Computed values

Task: estimate the r²SCAN+rVV10 result for triclinic Cs2AlBS4 (P-1, No. 2).
Answer: ρ 3.22 g/cm^3 and cohesive energy of the solid 4.25 eV/atom

Q: What does r²SCAN+rVV10 give for orthorhombic LiCdSb (Pnma, No. 62)?
A: The ρ is 5.57 g/cm^3, the formation energy with respect to competing phases is 78 meV per atom and the cohesive energy of the solid is 2.29 eV/atom.

Q: What does PBEsol give for hexagonal InTi4N3 (P6_3/mmc, No. 194)?
A: The ρ is 6.25 g/cm^3 and the DOS at the Fermi level is 0.25 per eV per atom.

Q: What does r2SCAN give for trigonal BaLaCd2Ge2 (P-3m1, No. 164)?
A: The ρ is 6.35 g/cm^3, the formation energy with respect to competing phases is 35 meV per atom, the cohesive energy of the solid is 3.25 eV/atom and the DOS at the Fermi level is 0.57 per eV per atom.

Q: What does r2SCAN give for AgVTeO5 (P21/c)?
A: The ρ is 5.46 g/cm^3, the formation energy with respect to competing phases is -2 meV per atom and the cohesive energy of the solid is 4.56 eV/atom.

Q: What does r2SCAN give for monoclinic LuSbO4 (P2/c, No. 13)?
A: The ρ is 8.03 g/cm^3, the formation energy with respect to competing phases is 18 meV per atom and the cohesive energy of the solid is 5.62 eV/atom.

Q: What does r²SCAN+rVV10 give for NaInSe2 (I-42d)?
A: The ρ is 4.17 g/cm^3, the formation energy with respect to competing phases is 42 meV per atom and the cohesive energy of the solid is 3.27 eV/atom.

Task: estimate the r²SCAN+rVV10 result for orthorhombic Ra2SrCl6 (Immm, No. 71).
Answer: ρ 4.27 g/cm^3, formation energy with respect to competing phases 28 meV per atom and cohesive energy of the solid 4.39 eV/atom

Task: estimate the r2SCAN result for orthorhombic BaIr2B2 (Fddd, No. 70).
Answer: ρ 11.21 g/cm^3, formation energy with respect to competing phases -38 meV per atom, cohesive energy of the solid 6.32 eV/atom and DOS at the Fermi level 0.226 per eV per atom

Q: What does r2SCAN give for FeAsTe (P21/c)?
A: The ρ is 7.94 g/cm^3, the formation energy with respect to competing phases is 111 meV per atom, the cohesive energy of the solid is 3.27 eV/atom and the DOS at the Fermi level is 0.04 per eV per atom.
Experimentally, it has a density of 7.98 g/cm³ (arsenopyrite type, 298 K, X-ray density).

Q: What does r2SCAN give for hexagonal Ra3Pd2Ag3Tl (P-62m, No. 189)?
A: The ρ is 8.95 g/cm^3, the cohesive energy of the solid is 2.84 eV/atom and the DOS at the Fermi level is 0.271 per eV per atom.

Q: What does r²SCAN+rVV10 give for orthorhombic MgInCl3 (Cmcm, No. 63)?
A: The ρ is 3.39 g/cm^3, the formation energy with respect to competing phases is 6 meV per atom and the cohesive energy of the solid is 3.42 eV/atom.

Q: What does r²SCAN+rVV10 give for RbAg2TaSe4 (Ama2)?
A: The ρ is 5.58 g/cm^3, the formation energy with respect to competing phases is 4 meV per atom and the cohesive energy of the solid is 4.05 eV/atom.

Q: What does r2SCAN give for tetragonal LaZnGeO (P4/nmm, No. 129)?
A: The ρ is 6.35 g/cm^3, the formation energy with respect to competing phases is 35 meV per atom, the cohesive energy of the solid is 4.78 eV/atom and the DOS at the Fermi level is 0.31 per eV per atom.

Q: What does r2SCAN give for lithium niobate-type ZnGeO3?
A: The ρ is 6.52 g/cm^3, the formation energy with respect to competing phases is 81 meV per atom and the cohesive energy of the solid is 4.47 eV/atom.

Task: estimate the r²SCAN+rVV10 result for monoclinic KTeSe (C2/c, No. 15).
Answer: ρ 3.74 g/cm^3 and cohesive energy of the solid 2.71 eV/atom

Q: What does PBEsol give for Li3SrGeN2 (P21/m)?
A: The ρ is 3.85 g/cm^3 and the DOS at the Fermi level is 0.07 per eV per atom.

Task: estimate the r2SCAN result for tetragonal La2YIn (P4/mmm, No. 123).
Answer: ρ 6.39 g/cm^3, formation energy with respect to competing phases 26 meV per atom, cohesive energy of the solid 3.95 eV/atom and DOS at the Fermi level 0.98 per eV per atom

Task: estimate the r²SCAN+rVV10 result for trigonal CsGeVO4 (P3m1, No. 156).
Answer: ρ 3.82 g/cm^3 and cohesive energy of the solid 5.26 eV/atom

Task: estimate the r2SCAN result for orthorhombic HfPtGe (Pnma, No. 62).
Answer: ρ 14.75 g/cm^3, formation energy with respect to competing phases 112 meV per atom, cohesive energy of the solid 6.29 eV/atom and DOS at the Fermi level 0.05 per eV per atom

Q: What does r²SCAN+rVV10 give for tetragonal Na2CdSiSe4 (I-42m, No. 121)?
A: The ρ is 4.46 g/cm^3, the formation energy with respect to competing phases is 13 meV per atom and the cohesive energy of the solid is 3.33 eV/atom.

Q: What does r²SCAN+rVV10 give for monoclinic RbHI2 (C2/m, No. 12)?
A: The ρ is 4.00 g/cm^3, the formation energy with respect to competing phases is 51 meV per atom and the cohesive energy of the solid is 2.35 eV/atom.

Q: What does r²SCAN+rVV10 give for monoclinic Ba3Br4Cl4 (C2/m, No. 12)?
A: The ρ is 4.02 g/cm^3, the formation energy with respect to competing phases is 68 meV per atom and the cohesive energy of the solid is 3.93 eV/atom.

Q: What does r²SCAN+rVV10 give for triclinic Sn2(BF4)IF2 (P1, No. 1)?
A: The ρ is 4.30 g/cm^3, the formation energy with respect to competing phases is 28 meV per atom and the cohesive energy of the solid is 4.41 eV/atom.